First-principles data

cubic Co₃O₄ by RPBE//rev-vdW-DF2 (remark: not checked against measurements; open d shells are described poorly without a U) → enthalpy of formation at 298 K from solid Co and O₂ gas at 1 bar (harmonic approximation) -0.851 eV atom⁻¹
Pt6Si5 [P21/m] by RPBE//rev-vdW-DF2 → formation enthalpy at 298 K including harmonic vibrational contributions -0.664 eV atom⁻¹
TiN by RPBE//rev-vdW-DF2 (remark: not checked against measurements) → enthalpy of formation at 298 K from solid Ti and N₂ gas at 1 bar (harmonic approximation) -1.517 eV atom⁻¹
Th2S3-type Ti₂O₃ [Pnma] by rev-vdW-DF2 (remark: not checked against measurements) → enthalpy of formation at 298 K from solid Ti and O₂ gas at 1 bar (harmonic approximation) -3.077 eV atom⁻¹
β-PdCl2 [R-3] by rev-vdW-DF2 (remark: not checked against measurements; counts from a falsely ferromagnetic state of an element; has imaginary modes) → enthalpy of formation at 298 K from solid Pd and Cl₂ gas at 1 bar (harmonic approximation) -0.597 eV atom⁻¹
alpha-alane (AlH₃) by RPBE//rev-vdW-DF2 (remark: not checked against measurements) → enthalpy of formation at 298 K from solid Al and H₂ gas at 1 bar (harmonic approximation) 0.090 eV atom⁻¹
r-TiAl₂ by RPBE//rev-vdW-DF2 → formation enthalpy at 298 K including harmonic vibrational contributions -0.421 eV atom⁻¹
rock-salt VN [Fm3̄m] by optB88-vdW//rev-vdW-DF2 (remark: not checked against measurements; has imaginary modes) → enthalpy of formation at 298 K from solid V and N₂ gas at 1 bar (harmonic approximation) -1.163 eV atom⁻¹
Ru₅Si₃ [Pbam] by optB88-vdW//rev-vdW-DF2 → formation enthalpy at 298 K including harmonic vibrational contributions -0.341 eV atom⁻¹
RhSi [Pnma] by RPBE//rev-vdW-DF2 → formation enthalpy at 298 K including harmonic vibrational contributions -0.794 eV atom⁻¹
MoP4 [C2/c] by optB88-vdW//rev-vdW-DF2 (remark: not checked against measurements) → enthalpy of formation at 298 K from solid Mo and black phosphorus (harmonic approximation) -0.341 eV atom⁻¹
Co2Si [Pnma] by optB88-vdW//rev-vdW-DF2 (remark: a lower electronic state may exist) → formation enthalpy at 298 K including harmonic vibrational contributions -0.369 eV atom⁻¹
AlI₃ [P2₁/c] by r2SCAN+rVV10//rev-vdW-DF2 (remark: not checked against measurements) → enthalpy of formation at 298 K from solid Al and I2 gas at 1 bar (harmonic approximation) -1.022 eV atom⁻¹
monoclinic HfO2 [P21/c] by rev-vdW-DF2 (remark: not checked against measurements) → enthalpy of formation at 298 K from solid Hf and O₂ gas at 1 bar (harmonic approximation) -3.648 eV atom⁻¹
rock-salt VC [Fm3̄m] by r2SCAN+rVV10//rev-vdW-DF2 (remark: not checked against measurements) → formation enthalpy at 298 K including harmonic vibrational contributions -0.592 eV atom⁻¹
alpha-B₆O by rev-vdW-DF2 (remark: not checked against measurements) → heat of formation at 298 K from α-rhombohedral boron and O₂ gas at 1 bar, with harmonic phonons -0.723 eV atom⁻¹
antifluorite Ir₂P by optB88-vdW//rev-vdW-DF2 (remark: not checked against measurements) → enthalpy of formation at 298 K from solid Ir and black phosphorus (harmonic approximation) -0.322 eV atom⁻¹
zeta-CoZn₁₃ by RPBE//rev-vdW-DF2 (remark: not checked against measurements) → formation enthalpy at 298 K including harmonic vibrational contributions -0.046 eV atom⁻¹
Ti5Si4 [P41212] by r2SCAN+rVV10//rev-vdW-DF2 → formation enthalpy at 298 K including harmonic vibrational contributions -0.847 eV atom⁻¹
Rh7B3 [P63mc] by rev-vdW-DF2 (remark: not checked against measurements) → formation enthalpy at 298 K including harmonic vibrational contributions -0.246 eV atom⁻¹
CdCl2-type CoCl₂ [R3̄m] by rev-vdW-DF2 (remark: not checked against measurements; open d shells are described poorly without a U) → enthalpy of formation at 298 K from solid Co and Cl₂ gas at 1 bar (harmonic approximation) -0.695 eV atom⁻¹
hexagonal RhB by optB88-vdW//rev-vdW-DF2 (remark: not checked against measurements) → formation enthalpy at 298 K including harmonic vibrational contributions -0.358 eV atom⁻¹
TaP [I41md] by optB88-vdW//rev-vdW-DF2 (remark: not checked against measurements) → enthalpy of formation at 298 K from solid Ta and black phosphorus (harmonic approximation) -0.925 eV atom⁻¹
Sc₂C₃ [I4̄3d] by RPBE//rev-vdW-DF2 (remark: not checked against measurements; has imaginary modes) → formation enthalpy at 298 K including harmonic vibrational contributions -0.284 eV atom⁻¹
IrF₄ [Fdd2] by optB88-vdW//rev-vdW-DF2 (remark: not checked against measurements; open d shells are described poorly without a U) → enthalpy of formation at 298 K from solid Ir and F₂ gas at 1 bar (harmonic approximation) -1.503 eV atom⁻¹
α-V₂C by r2SCAN+rVV10//rev-vdW-DF2 (remark: not checked against measurements) → formation enthalpy at 298 K including harmonic vibrational contributions -0.589 eV atom⁻¹
CoP [Pnma] by rev-vdW-DF2 (remark: not checked against measurements) → enthalpy of formation at 298 K from solid Co and black phosphorus (harmonic approximation) -0.607 eV atom⁻¹
Nb₃Cl₈ [P3̄m1] by RPBE//rev-vdW-DF2 (remark: not checked against measurements; open d shells are described poorly without a U) → enthalpy of formation at 298 K from solid Nb and Cl₂ gas at 1 bar (harmonic approximation) -1.188 eV atom⁻¹
B-Nb2O5 [C2/c] by r2SCAN+rVV10//rev-vdW-DF2 (remark: not checked against measurements; has imaginary modes) → enthalpy of formation at 298 K from solid Nb and O₂ gas at 1 bar (harmonic approximation) -2.921 eV atom⁻¹
NaCl-type ScP by rev-vdW-DF2 (remark: not checked against measurements) → enthalpy of formation at 298 K from solid Sc and black phosphorus (harmonic approximation) -1.581 eV atom⁻¹
tetragonal MoB by RPBE//rev-vdW-DF2 (remark: not checked against measurements) → formation enthalpy at 298 K including harmonic vibrational contributions -0.520 eV atom⁻¹
W₁₇O₄₇ [P2/m] by r2SCAN+rVV10//rev-vdW-DF2 (remark: not checked against measurements; its phonons are doubtful; open d shells are described poorly without a U) → enthalpy of formation at 298 K from solid W and O₂ gas at 1 bar (harmonic approximation) -2.308 eV atom⁻¹